Calculated properties

LAK on r2SCAN geometries run on low-density amorphous InGaZnO4 (4.75 g/cm³), O atom (of a hydroxyl; neighbours Zn at 1.96 Å (which has 4 O), Zn at 2.02 Å (4 O), In at 2.52 Å (5 O); H at 0.963 Å; 0.96 Å from the defect) at interstitial H (charge +1; as a hydroxyl; nearest metals Zn at 2.6 Å, Zn at 2.6 Å and In at 3.1 Å) (remark: such values missed their lab check; a learned potential made the glass) finished: quadrupole coupling C_Q of ¹⁷O = -6.67 MHz, field-gradient asymmetry η = 0.52